Calculated properties

DFT-PBEsol predicts that a rocksalt-structured MgO/CaO superlattice with (111) interfaces (cation planes per layer: 3/1, stress: 0, space group: R-3m, axes: pseudocubic, a ≤ b ≤ c) (remark: the same calculation in r2SCAN+rVV10 missed its lab check) has a soft TO mode frequency for E ∥ a of 337 1/cm, a soft-mode frequency (E ∥ b) of 337 1/cm, a c-axis soft-mode frequency of 337 1/cm, a fractional soft-mode contribution to ε_ion along a of 0.23, a soft-mode share of the b-axis lattice permittivity of 0.23 and a proportion of the ionic dielectric response along c arising from the soft phonon of 0.23. DFT (LDA) gives rock-salt MgO with 1 Al on Mg sites and 1 N on O sites in a 16-formula-unit supercell (most stable configuration found, fully relaxed, I4mm symmetry, pseudocubic a ≤ b ≤ c) (remark: the same calculation in r2SCAN+rVV10 missed its lab check) a soft TO mode frequency for E ∥ a of 231 1/cm, a soft-mode frequency (E ∥ b) of 372 1/cm, a c-axis soft-mode frequency of 372 1/cm, a fractional soft-mode contribution to ε_ion along a of 0.18, a soft-mode share of the b-axis lattice permittivity of 0.30 and a proportion of the ionic dielectric response along c arising from the soft phonon of 0.30. DFT (LDA) gives Ruddlesden-Popper-type Ba4Zr3O10 ((001) film, biaxial ε = +2%, Cmce structure, a and b (a ≤ b) along the ideal RP cell) (remark: the same calculation in r2SCAN+rVV10 missed its lab check; its symmetry isn't settled; r2SCAN+rVV10 missed a lab check of how strain shifts anatase's soft mode) a soft TO mode frequency for E ∥ a of 51 1/cm, a soft-mode frequency (E ∥ b) of 51 1/cm, a c-axis soft-mode frequency of 115 1/cm, a fractional soft-mode contribution to ε_ion along a of 0.12, a soft-mode share of the b-axis lattice permittivity of 0.12 and a proportion of the ionic dielectric response along c arising from the soft phonon of 0.10. DFT (LDA) gives Ruddlesden-Popper-type Sr5Hf4O13 (Cmc21, zero stress, ideal RP cell axes, a ≤ b) (remark: the same calculation in r2SCAN+rVV10 missed its lab check) a soft TO mode frequency for E ∥ a of 137 1/cm, a soft-mode frequency (E ∥ b) of 137 1/cm, a c-axis soft-mode frequency of 146 1/cm, a fractional soft-mode contribution to ε_ion along a of 0.11, a soft-mode share of the b-axis lattice permittivity of 0.11 and a proportion of the ionic dielectric response along c arising from the soft phonon of 0.14. DFT (LDA) predicts that Ruddlesden-Popper-type Sr3Zr2O7 ((001) film, 0% equibiaxial in-plane strain, Cmc2₁ phase, axes of the ideal RP cell labelled so that a ≤ b) (remark: the same calculation in r2SCAN+rVV10 missed its lab check; r2SCAN+rVV10 missed a lab check of how strain shifts anatase's soft mode) has a soft TO mode frequency for E ∥ a of 95 1/cm, a soft-mode frequency (E ∥ b) of 95 1/cm, a fractional soft-mode contribution to ε_ion along a of 0.12 and a soft-mode share of the b-axis lattice permittivity of 0.12. r²SCAN+rVV10 gives an anatase cell of 16 TiO2 units with 1 In and 1 Ta occupying Ti positions (most stable configuration found, fully relaxed, Pm symmetry, ideal anatase axes, a ≤ b) (remark: this method missed its lab check; functionals disagree on whether it's polar) a soft TO mode frequency for E ∥ a of 47 1/cm, a soft-mode frequency (E ∥ b) of 102 1/cm, a c-axis soft-mode frequency of 313 1/cm, a fractional soft-mode contribution to ε_ion along a of 0.22, a soft-mode share of the b-axis lattice permittivity of 0.12 and a proportion of the ionic dielectric response along c arising from the soft phonon of 0.17. DFT (LDA) predicts that a perovskite cell of 8 BaTiO3 units with 1 of its barium atoms replaced by zinc (P4mm, stress-free, axes a_pc ≤ b_pc ≤ c_pc) (remark: the same calculation in r2SCAN+rVV10 missed its lab check; the cell is polar, so this may be a frozen ferroelectric's response) has a soft TO mode frequency for E ∥ a of 96 1/cm, a soft-mode frequency (E ∥ b) of 96 1/cm, a c-axis soft-mode frequency of 173 1/cm, a fractional soft-mode contribution to ε_ion along a of 0.28, a soft-mode share of the b-axis lattice permittivity of 0.28 and a proportion of the ionic dielectric response along c arising from the soft phonon of 0.30. r²SCAN+rVV10 gives a rutile cell of 16 TiO2 formula units in which 2 Sc and 1 Mo occupy Ti sites (most stable configuration found, relaxed to zero stress, Fmm2, undistorted rutile cell axes a ≤ b) (remark: this method missed its lab check; the rutile cell can't hold a distortion that may lower it; functionals give different space groups; the cell is polar, so this may be a frozen ferroelectric's response; undoped rutile TiO2 comes out much too soft) a soft TO mode frequency for E ∥ a of 43 1/cm, a soft-mode frequency (E ∥ b) of 43 1/cm, a c-axis soft-mode frequency of 49 1/cm, a fractional soft-mode contribution to ε_ion along a of 0.56, a soft-mode share of the b-axis lattice permittivity of 0.56 and a proportion of the ionic dielectric response along c arising from the soft phonon of 0.61.